DFT results

Si₂Ge≡Si• defect at a HfO2/SiO2 dielectric on Si0.75Ge0.25(001) pseudomorphic to Si, 0.4 Å into the Si0.75Ge0.25 from interface 1, the upper (001) face of Si0.75Ge0.25 against SiO2, total charge 0, reaction: Si-H → bare Si + H in a nearby bond; HISS + transition-state theory with a kT/h prefactor (remark: one path at one site in one model; the same calculation in HSE06 missed its lab check); log10(k_f/s⁻¹) with zero-point energy correction at 125 °C: -22.2; log10(k_f/s⁻¹) with zero-point energy correction at 400 °C: -7.6
a Si dangling bond (backed by three O) near the interface of SiO2 on Si(001) (model 4), 3.8 Å into the amorphous SiO2 from interface 1, total charge 0, reaction: Si• + H2 → Si-H + H; r2SCAN+rVV10 + transition-state theory with a kT/h prefactor (remark: one path at one site in one model; the same calculation in HSE06 missed its lab check); log10(k_f/s⁻¹) with zero-point energy correction at 125 °C: 9.3; log10(k_f/s⁻¹) with zero-point energy correction at 400 °C: 11.0
an N dangling bond (backed by two Si) near the interface of Si3N4 on Si(001), 0.5 Å into the amorphous Si3N4 from interface 2, total charge 0, reaction: N• + H2 → N-H + H; r2SCAN+rVV10 + transition-state theory with a kT/h prefactor (remark: one path at one site in one model; the released atom ends up bonded, not free; a carrier stays in the bands, so the reacting atoms have another charge; not checked against measurements); log10(k_f/s⁻¹) with zero-point energy correction at 125 °C: 10.7; log10(k_f/s⁻¹) with zero-point energy correction at 400 °C: 11.9; log10 of the ZPE-corrected reverse rate constant in s⁻¹ at 125 °C: -5.4; log10 of the ZPE-corrected reverse rate constant in s⁻¹ at 400 °C: 2.3
O-vacancy defect near the Hf0.5Zr0.5O2(100) (orthorhombic)/SiO2 (amorphous) interface, 5.0 Å into the amorphous SiO2 from interface 1, total charge 0, reaction: Si-Si + H2O → Si-OH + H-Si; r2SCAN+rVV10 + transition-state theory with a kT/h prefactor (remark: one path at one site in one model; may include a change elsewhere in the stack; the start differs between HSE06 and r2SCAN; not checked against measurements); log10(k_f/s⁻¹) with zero-point energy correction at 125 °C: -1.7; log10(k_f/s⁻¹) with zero-point energy correction at 400 °C: 4.5
a regular In-O bond near the interface of amorphous Al2O3 on bixbyite In2O3(001), 0.3 Å into the amorphous Al2O3 from interface 1, total charge 0, reaction: In-O + H2 → In-H + H-O; HISS + transition-state theory with a kT/h prefactor (remark: one path at one site in one model; the bonds that change differ from those named; not checked against measurements); log10(k_f/s⁻¹) with zero-point energy correction at 125 °C: 9.7; log10(k_f/s⁻¹) with zero-point energy correction at 400 °C: 11.2
vacant O site near the interface of SiO2 on the (001) surface of Si0.5Ge0.5 strained to Si, 0.9 Å into the Si0.5Ge0.5 from interface 1, total charge +1, reaction: Si-H-Si → Si-Si + H on a nearby anion; r2SCAN + transition-state theory with a kT/h prefactor (remark: one path at one site in one model; not checked against measurements); log10(k_f/s⁻¹) with zero-point energy correction at 125 °C: -9.6; log10(k_f/s⁻¹) with zero-point energy correction at 400 °C: -0.2; log10 of the ZPE-corrected reverse rate constant in s⁻¹ at 125 °C: 3.7; log10 of the ZPE-corrected reverse rate constant in s⁻¹ at 400 °C: 7.7
near-interface N dangling bond back-bonded to three Ga for SiO2 on polar GaN faces, 1.0 Å into the GaN from interface 2, the N face, (000-1), of GaN against SiO2, total charge 0, reaction: N• + H2 → N-H + H; HSE06 + transition-state theory with a kT/h prefactor (remark: one path at one site in one model; the reactants have a lower arrangement; not checked against measurements); log10(k_f/s⁻¹) with zero-point energy correction at 125 °C: 9.1; log10(k_f/s⁻¹) with zero-point energy correction at 400 °C: 10.9
threefold-coordinated Si atom (Si_3≡Si•) near the interface of HfO2/SiO2 on Si(001), 0.6 Å into the Si from interface 4, the lower (001) face of Si against SiO2, total charge 0, reaction: Si• + NH3 → Si-NH2 + H; HSE06 + transition-state theory with a kT/h prefactor (remark: one path at one site in one model; the bonds that change differ from those named; the released atom ends up bonded, not free; not checked against measurements); log10(k_f/s⁻¹) with zero-point energy correction at 125 °C: -2.9; log10(k_f/s⁻¹) with zero-point energy correction at 400 °C: 3.8